With GGA-PBE, we obtain for Al substituting for Pb (site 2 of 2) in Pb2SnS3 (P21/m) (1 in 8) an a of 7.225 Å, a b-axis length of 4.254 Å, a lattice parameter c of 10.10 Å, a mean dopant-site bond length (CN = 6) of 2.509 Å and a volume change per atom of -2.215 %.

With PET-OMat-S (machine-learned potential), we obtain for Hf$_{5}$CP$_{2}$N$_{2}$ (Cm) an incompressibility of 178 GPa.

Calculations on monoclinic InGaAl2N4 (#6) with GGA-PBEsol yield an a of 5.253 Å, a b-axis length of 3.219 Å and a lattice parameter c of 5.616 Å.

With GGA-PBEsol, we obtain for a (001) film of Na3PS4 (about 14 Å thick (on the ordered crystal's own axes), with O for the outermost S) a theoretical bandgap of 2.38 eV.

Calculations on Li$_{2}$PdGa (F-43m) with GGA-PBE yield a mean atomic volume of 14.4 Å3/atom.

With GGA-PBE, we obtain for Ir2ZnB2 (I4/mmm) an E$_{form}$ of -0.30 eV/atom.

With GGA-PBE, we obtain for a (1 1 0) slab of ScInN$_{2}$ (P4/mmm) (11.4 Å slab) (remark: doubtful: it includes the strain energy of another functional's geometry) a specific surface energy of 0.85 J/m^2.

Calculations on a neutral Fe interstitial in NbFeSb (F-43m) (24-atom cell) with GGA-PBE yield a largest displacement of a host atom of 0.049 Å.

With GGA-PBEsol, we obtain for Ca2Pd3Ge (R-3m) a near-Fermi-level density of states (DOS, window half-width ≈ 0.4 eV) of 0.363 states/eV per atom.

Calculations on Si$_{2}$GeN$_{4}$ (Imma) with GGA-PBEsol yield a mean separation ⟨d⟩ between silicon and its 4 closest neighbors of 1.846 Å.

With PET-OMAD-S (machine-learned potential), we obtain for neutral V$_\text{Si}$ in MnP-type PtSi (Si-rich environment, 32 atoms per supercell) a formation enthalpy of 1.20 eV.

With GGA-PBE, we obtain for a (0 0 1) slab of pyrite-type PdAs$_{2}$ (6.0 Å slab) a theoretical direct band gap of 0.315 eV.

With optB88-vdW, we obtain for a (10-10) slab of Ba$_{2}$SrPt$_{3}$Sb$_{3}$ (R32) (6.8 Å slab) a work function Φ of 2.87 eV.

Calculations on Li2GaAlO4 (C2/m) with LDA (remark: doubtful) yield a hole effective mass (harmonic mean over directions) of 1.167 m_e.

With GGA-PBE, we obtain for C substituting for N (site 3 of 4) in Sc5InN6 (P2/m) (1 in 12) a theoretical ε(lowest unoccupied) − ε(highest occupied) of 0.000 eV.

With GGA-PBEsol, we obtain for neutral V$_\text{Sb}$ (next to 4 In) in In$_{2}$AlSb$_{2}$As (P3m1) (24-atom host supercell) an average nearest-neighbor outward relaxation at the defect site of -0.234 Å and a largest displacement of a host atom of 0.476 Å.